First-principles data

Task: estimate the r²SCAN result for K2CuVTe4 (Fddd).
Answer: clamped-ion permittivity ε∞ computed with the r2SCAN functional 9.46

Q: What does r2SCAN+rVV10 give for RbInAsTe (Cmcm)?
A: The E_form is -0.62 eV per atom.

Q: What does r2SCAN+rVV10 give for CsPrBr4 (P4/nbm)?
A: The E_form is -2.08 eV per atom.

Q: What does HSE give for Na3LiCd4Al4P8 (P1)?
A: The calculated smallest valence-to-conduction band separation at the same k-point is 2.24 eV.

Q: What does RPA, on RPBE's structures give for the (0001) surface of BaPdZn (P63/mmc) (sites: 1) (remark: relaxed again to a volume 12% larger than its try's)?
A: The H adsorption energy (RPA) is -0.45 eV.

Task: estimate the r²SCAN result for a ZrVZn4(103) slab (P4/mmm).
Answer: E_vac − EF 4.36 eV

Q: What does r²SCAN give for IrPt8Zn2Al (P4/mmm)?
A: The calculated density is 18.01 g/cm^3, the decomposition energy ΔEd (compound minus competing phases) is 39 meV per atom, the atomization energy per atom is 5.37 eV per atom and the density of states at the Fermi energy is 0.70 per eV per atom.

Task: estimate the r²SCAN result for a Zn2Ge3O8(010) slab (Pmn21).
Answer: valence band maximum below the vacuum level 7.16 eV

Q: What does r2SCAN+rVV10 give for Li7Be4Mo9Si14N36 (Amm2)?
A: The E_form is -1.18 eV per atom.

Task: estimate the r²SCAN result for Tl2ReO6 (P42/mnm).
Answer: shear modulus of elasticity 43 GPa and Young's modulus 116 GPa

Q: What does r²SCAN give for MoTe (P6/m) (no spin)?
A: The E_form is -0.27 eV per atom.

Q: What does r2SCAN+rVV10 give for Ba2SeF2 (I4/mmm)?
A: The total magnetic moment per atom is 0.00 μB/atom.

Task: estimate the r²SCAN result for Na2ZnGeO4 (I-4).
Answer: compression modulus 70 GPa

Q: What does HSE give for Ba4Sc3TcO12 (Cmmm)?
A: The calculated band gap is 1.58 eV.

Q: What does r²SCAN give for Ir2PbSn3Ge2 (P21)?
A: The compression modulus is 82 GPa.

Task: estimate the GGA-PBEsol result for Mg3Pd6Ga2Sb (I4/mmm).
Answer: mean atomic volume 16.0 Å^3/atom

Task: estimate the the study of adsorption in HSE06+D4 (starting from r2SCAN's structures) result for a ScSiSb(001) slab (P4/nmm).
Answer: O adsorption energy (HSE06+D4) -1.16 eV

Task: estimate the r²SCAN result for a Ti3Mo2Tc2(21-37) slab (R-3m).
Answer: γ_surf 2.96 J m⁻²

Task: estimate the band alignment (HSE06, as a correction to r2SCAN+rVV10) result for a CuMg2AlSe4(110) slab (Pmn21) (against: water).
Answer: HSE06 driving force for photocatalytic H₂ evolution at pH 7 0.69 eV, VBM offset below the O₂/H₂O redox level at pH 7 (HSE06) 0.91 eV and minimum HSE06 band-edge margin of the lowest-energy surface for straddling the water redox potentials at neutral pH 0.69 eV

Q: What does r²SCAN give for Mn2Co3Sb2 (R3m)?
A: The E_form is -0.15 eV per atom.

Q: What does r2SCAN+rVV10 give for CuAsSe2 (Cmc21)?
A: The mean atomic volume is 23.1 Å^3/atom.

Q: What does HSE give for LiBaMgAlSiN4 (P42)?
A: The calculated band gap is 2.86 eV.

Q: What does HSE give for Bi4Al5Ir3O18 (P2)?
A: The calculated band gap is 1.94 eV.

Q: What does r2SCAN+rVV10 give for Be3SiPS2Br3 (I212121)?
A: The E_form is -0.93 eV per atom.

Task: estimate the r²SCAN result for HfTa3Co2 (Fmm2).
Answer: calculated density 14.73 g/cm^3, decomposition energy ΔEd (compound minus competing phases) 69 meV per atom and atomization energy per atom 6.77 eV per atom

Task: estimate the r2SCAN+U result for NbV7F16 (Immm).
Answer: compression modulus 104 GPa

Task: estimate the r²SCAN result for the (100) surface of Os2FeSb (Fm-3m).
Answer: γ_surf 1.42 J m⁻²

Task: estimate the r2SCAN+U result for FeTi4Ge3O16 (Pmmm).
Answer: calculated density 4.99 g/cm^3, decomposition energy ΔEd (compound minus competing phases) 46 meV per atom and density of states at the Fermi energy 0.09 per eV per atom

Task: estimate the r²SCAN result for GeTa16Mo8Se47 (Cm).
Answer: E_form -0.84 eV per atom

Q: What does r2SCAN+U give for Ti2O3 (C2/c)?
A: The calculated density is 4.40 g/cm^3.
In the lab, Ti2O3 (corundum, R-3c) shows a density of 4.49 g/cm³.

Q: What does r2SCAN+rVV10 give for BaTe (R-3m)?
A: The compression modulus is 32 GPa.
Experiment gives BaTe (Fm-3m) a bulk modulus of 29.4 GPa (high-pressure x-ray diffraction).

Q: What does r²SCAN give for ScTi3Sn7SbO16 (P1)?
A: The fraction of the Wulff shape covered by the predominant {hkl} family is 21 %.